Calculated properties

| formula | space group | system | method | remark | result |
|---|---|---|---|---|---|
| HfN | Fm-3m | Zr migration by the vacancy mechanism, on Hf's site, paired with a vacancy of Hf | r2SCAN meta-GGA | this method missed its lab check | extrinsic diffusion activation energy (fixed vacancy concentration) 4.75 eV |
| theta-Al2O3 | C2/m | Hf on Al's site next to Si on Al's site, in its lowest form at each charge | r2SCAN meta-GGA | the supercell may bias an open shell's anisotropy; not checked against measurements | lowest principal value of the force dipole tensor at defect charge q = -1, Fermi level at the top of the valence band (positive when it dilates the crystal) 11.2 eV; intermediate principal double-force moment of the defect (elastic dipole, positive = expansive), charge -1, Fermi level at the top of the valence band 16.1 eV; largest principal value of the elastic dipole tensor in charge state -1 with the Fermi level at the VBM (positive for lattice expansion) 29.2 eV |
| Mo3Si | Pm-3n | Ti on Si's site, rich limits set by the pure elements or spontaneous vacancies, ignoring other compounds | RPBE on r²SCAN geometries | not checked against measurements | defect formation energy of dissolved Ti, Mo-rich chemical potentials, bulk Ti reference -0.04 eV; defect formation energy of dissolved Ti, Si-rich chemical potentials, bulk Ti reference 1.18 eV |
| amorphous InGaO_x (In/Ga = 1/2) | - | O atom (bonded to 1 In and 2 Ga at 1.83 to 2.17 Å), pristine, quenched model 6 | r2SCAN meta-GGA | such values missed their lab check; a learned potential made the glass | ¹⁷O quadrupolar coupling constant C_Q -5.72 MHz; electric-field-gradient (EFG) asymmetry η 0.67 |
| amorphous InZnO_x (In/Zn = 1/5) | - | O atom (bonded to 1 In and 3 Zn; 3.07 Å from the defect) at an O vacancy holding two H (charge +2; as one H on metal and a hydroxyl; the missing O was bonded to 2 In and 2 Zn; nearest metals Zn at 1.9 Å, Zn at 1.9 Å, In at 2.6 Å, In at 2.9 Å and Zn at 3.3 Å) | LAK on r²SCAN geometries | such values missed their lab check; a learned potential made the glass | ¹⁷O quadrupolar coupling constant C_Q 2.11 MHz |
| PF2O* → PFO* + F* on Rh(100) | - | - | rev-vdW-DF2 | this method missed its lab check | activation barrier relative to the adsorbed reactant 0.94 eV |
| gaseous BH3(OH2) | - | name: aquatrihydridoboron | binary-encounter-Bethe (BEB) theory on G0W0 levels//ωB97X-D3(BJ) | not checked against measurements | total ionisation cross section σ_ion for 12 eV electrons 0.119 Å²; total ionisation cross section σ_ion for 15 eV electrons 0.852 Å²; total ionisation cross section σ_ion for 20 eV electrons 2.15 Å²; total ionisation cross section σ_ion for 30 eV electrons 4.08 Å²; total ionisation cross section σ_ion for 50 eV electrons 5.58 Å²; total ionisation cross section σ_ion for 70 eV electrons 5.89 Å² |
| 4H-carborundum | - | Cl_C-Ti_Si complex, 4H polytype, charge +1, spin 1, on the quasi-cubic site of C and the quasi-cubic site of Si, about Cs symmetry, nucleus: Ti with 4 C at 1.96 to 2.38 Å, 1 Cl at 2.41 Å and 1 Si at 2.63 Å, part of the defect and with the most spin | DD-PBE0 on HSE06 geometries | the ground state is unsure | local spin population from Voronoi analysis 0.717 electrons |
| amorphous InGaO_x (In/Ga = 1/5) | - | Ga atom (bonded to 4 O; 3.77 Å from the defect) at an O vacancy (charge +2; the missing O was bonded to 3 Ga; nearest metals Ga at 1.7 Å, Ga at 2.1 Å, Ga at 2.2 Å, Ga at 2.5 Å and Ga at 3.3 Å) | HSE06 on r²SCAN geometries | such values missed their lab check; a learned potential made the glass | nuclear quadrupole coupling constant C_Q of ⁷¹Ga -12.7 MHz |
| amorphous In-Ga-Zn oxide (In:Ga:Zn = 1:4:1) | - | O atom (bonded to 1 In and 2 Ga; 3.63 Å from the defect) at an O vacancy holding one H (charge -1; as H on metal; the missing O was bonded to 1 In and 3 Ga; nearest metals Ga at 1.8 Å, Ga at 2.0 Å, In at 2.5 Å, Ga at 2.5 Å and Ga at 3.1 Å) | LAK on r²SCAN geometries | such values missed their lab check; a learned potential made the glass; metals trap two of the electrons, and in HSE06 such forms are almost never as stable as charge +1 | ¹⁷O quadrupolar coupling constant C_Q -5.45 MHz |
| bare C54-TiSi2(001) | - | C atom (bonded to 3 H and B) of intact adsorbed BMe3, coverage 0.64 per nm² | r²SCAN ΔSCF on r²SCAN+rVV10 geometries | not checked against measurements; the thin slab distorts; the surface is metastable, as it has a lower form; a bond of the surface opens | core-level C 1s binding-energy shift (relative to C bonded to 3 H and B in gaseous BMe3, after adding the adsorbate-free surface's work function) -2.05 eV; initial-state part of the C 1s shift (relative to C bonded to 3 H and B in gaseous BMe3, after adding the adsorbate-free surface's work function) 0.69 eV; final-state (screening) part of the C 1s shift (relative to C bonded to 3 H and B in gaseous BMe3, after adding the adsorbate-free surface's work function) -2.74 eV |
| α-cristobalite SiO2(101) with a single-silanol density of 4.9 nm⁻² | - | band of the Si-O stretch of O bonded to Mg and Si (one mode per cell) at the reacting site after the step Mg-O-H* + HfCl4 → Mg-O-HfCl3* + HCl (earlier: MgCp2 binds at O-H and loses Cp as CpH, then H2O replaces the grafted group's Cp with OH, releasing CpH), A_cell = 1.6 nm² | r²SCAN+rVV10 | such values missed their lab check in r2SCAN+rVV10; the product may have lower forms | harmonic frequency 1109 cm^-1; harmonic band position after H → D exchange 1109 cm^-1 |
| VSi2 | P6222 | C40 structure, in tension along [2-1-10], other stresses relaxed | r2SCAN meta-GGA | run without spin, though a magnetic state lies lower at the highest stress | volumetric strain at a tensile strain of 1% 0.7 %; volumetric strain at a tensile strain of 2.5% 1.9 %; volumetric strain at a tensile strain of 5% 3.8 %; volumetric strain at a tensile strain of 7.5% 5.7 %; volumetric strain at a tensile strain of 10% 7.7 %; volumetric strain at a tensile strain of 12.5% 9.6 % |
| surface reaction CH3OH(ads) → CH2OH(ads) + H(ads) on Cp-covered Ru(10-15) (1.8 Cp nm⁻²) | - | lateral cell area: 1.69 nm² | optB88-vdW//rev-vdW-DF2 | not checked against measurements | energy of reaction with all species adsorbed separately -0.14 eV |
| iridium monosilicide | Pnma, #62 | helium trapped by the silicon vacancy | r2SCAN meta-GGA | not checked against measurements | log₁₀ c_v for 50% He trapping at 100 °C (c_v in vacancies per host atom) -27.9; log₁₀ c_v for 50% He trapping at 400 °C (c_v in vacancies per host atom) -16.0; log₁₀ c_v for 50% He trapping at 800 °C (c_v in vacancies per host atom) -10.4 |
| fluorinated monoclinic ZrO2(-111), with 18.0 F per nm² | - | reaction Zr(py)* + 4 F* → Zr vacancy + ZrF4(py)(g) (py = pyridine) at a top Zr atom (originally bonded to 6 F; already out on the surface, 6.4 Å from its lattice site), in a rebuilt form of the surface, 1.33 nm² cell | r²SCAN+rVV10 | not checked against measurements; includes a rearrangement of the surface; the surface has many rebuilt forms, and lower ones may exist; the surface is metastable, as it has a lower form | energy change on desorption of the etch product 3.14 eV |
| amorphous Ga2O3 | - | Ga atom (bonded to 4 O; 3.17 Å from the defect) at interstitial H (charge -1; as H on metal; nearest metals Ga at 1.7 Å, Ga at 1.9 Å, Ga at 2.8 Å, Ga at 3.2 Å and Ga at 3.3 Å) | r2SCAN meta-GGA | not checked against measurements; a learned potential made the glass; usually not the lowest form at this charge; without the cell's charged background, about 0.2 eV higher per unit of positive charge; with the core hole its sign may differ | Ga 1s BE shift (initial state only) vs. mean Ga BE of the defect-free film -0.12 eV; Ga 1s binding energy shift in the initial-state approximation, relative to the same atom without the defect -0.07 eV |
| ordered AlSb0.125As0.875 | F-43m, #216 | H_Sb, chemically ordered alloy | DD-RSH-CAM | a charge may not be stable; a further charge may be stable | lowest stable charge state -2 e |
| monoclinic zirconium(IV) oxide | P2_1/c, #14 | Pt_Zr, charge +1, spin 1/2, about C1 symmetry, nucleus: O with 3 Zr at 2.05 to 2.19 Å, 2.79 Å from the atom with the most spin | HSE06 hybrid DFT | - | p-orbital spin population in the atom's PAW sphere 0.025 electrons |
| bilayer of GaSe-type Ga2SSe (Se-Ga-Ga-S from the bottom) on HfS2 in AbC AbbA stacking | - | stacking listed bottom to top, anions in uppercase, layers strained to a common in-plane lattice constant | optB86b-vdW | not checked against measurements; sensitive to the choice of valence shells | d_int (distance between the layers' facing atomic planes) 3.079 Å |
| Hf substitutional at the Pt site of freestanding single-layer 1T-PtSe2 | - | - | HSE06 hybrid DFT | a hybrid suits the metal reservoir poorly; a lower bound, as the guest's own compounds aren't counted; not checked against measurements | E_f(q = 0), Pt-rich, μ_Hf = μ(hcp Hf) -2.56 eV; E_f(q = 0), Se-rich, μ_Hf = μ(hcp Hf) -4.11 eV |
| gaseous RuBr(CO)3 | - | name: bromotricarbonylruthenium | binary-encounter-Bethe (BEB) theory on G0W0 levels//ωB97X-D3(BJ) | not checked against measurements | total ionisation cross section σ_ion for 10 eV electrons 0.312 Å²; total ionisation cross section σ_ion for 12 eV electrons 1.60 Å²; total ionisation cross section σ_ion for 15 eV electrons 3.73 Å²; total ionisation cross section σ_ion for 20 eV electrons 7.30 Å²; total ionisation cross section σ_ion for 30 eV electrons 13.0 Å²; total ionisation cross section σ_ion for 50 eV electrons 17.7 Å² |
| W(110)-(2×1)-O (θ = 1/2, 3-fold hollow sites) | - | C atom (in C6H14N; bonded to H, N and 2 C; C-N 1.50 Å, C-C 1.53 to 1.54 Å) of the adsorbed product of the step SiH3(NiPr2) → SiH3* + NiPr2*, coverage = 0.88/nm2 | r²SCAN ΔSCF on r²SCAN+rVV10 geometries | not checked against measurements; the product may have lower forms | core-level C 1s binding-energy shift (relative to C bonded to H, N and 2 C in gaseous SiH3(NiPr2), after adding the adsorbate-free surface's work function) -1.13 eV; initial-state part of the C 1s shift (relative to C bonded to H, N and 2 C in gaseous SiH3(NiPr2), after adding the adsorbate-free surface's work function) 1.51 eV; final-state (screening) part of the C 1s shift (relative to C bonded to H, N and 2 C in gaseous SiH3(NiPr2), after adding the adsorbate-free surface's work function) -2.64 eV |
| solution-phase exchange [Te(HPO4)(OH)5]⁻ + H3PO4 ⇄ [TeO(H2PO4)2(OH)3]⁻ + H2O (solvent: water) | - | ligand, in any protonation state: phosphate | PBE0-D3(BJ)/SMD//B3LYP-D4 with no outer waters | not checked against measurements, and ωB97M-V/SMD's mean absolute error on binding constants is 9.3 log units | log K_eq at 25 °C 2.9 |